Calculated properties

InMgF6 [Fm-3m] / PBEsol (remark: without LO-TO splitting) / top zone-centre optical mode: 557 cm⁻¹
IrBa [R-3m], at 6 GPa / r2SCAN / mass density: 10.46 g cm⁻³ / mean nearest-neighbour distance: 2.861 Å / shortest center-to-vertex distance in the Ir coordination polyhedron: 2.558 Å / longest Ir bond length in the first coordination shell: 2.558 Å / volumetric change: -28.72 %
ZrWCoSi2 [I-4m2], -1.5% biaxial strain in the (110) plane / HSE06 / net spin moment: 0.52 μ_B/atom
NiRh2Sc [P4/mmm] / BEEF-vdW / bulk modulus B0: 164 GPa
AlGa2NP2 [Imm2] / PET-OMat-S (machine-learned potential) (remark: without LO-TO splitting) / top zone-centre optical mode: 494 cm⁻¹
ZnNiV4 [P4/mmm] / SevenNet-l3i5 (machine-learned potential) / volume per atom: 13.3 A^3/atom
BeRbBr2Cl [Cmc21] / PBEsol / highest Γ-point phonon frequency of the simulation cell: 566.6 cm⁻¹ / enthalpy of mixing ΔH_mix from the Cmc21 end members RbBeCl3 and RbBeBr3: -1.108 meV atom⁻¹
AlGa2B2P5 [R3m] / r²SCAN+rVV10+SOC / ΔHf: -0.31 eV atom⁻¹